Calculated properties

Pt3Ni7 in Amm2 by r²SCAN => net spin moment 0.7 μB per atom
hexagonal TiCo3B2 in P6/mmm by TASK => net spin moment 0.1 μB per atom
rhombohedral Ti4Ir2Co in R-3m by DFT-LDA => net spin moment 0.0 μB per atom
NbRu2Al6 in Fmmm by mBEEF => net spin moment 0.2 μB per atom
cubic CrRuFeGa in F-43m by SCAN => net spin moment 0.7 μB per atom
tetragonal FeTi2Si2 in P4/mbm, in the FeTi2Ge2 lattice by r²SCAN => net spin moment 0.4 μB per atom
monoclinic V2InO6 in C2/m by PBEsol+SOC => net spin moment 0.1 μB per atom
cubic CoIr3Ga4 in Im-3m by DFT-LDA => net spin moment 0.0 μB per atom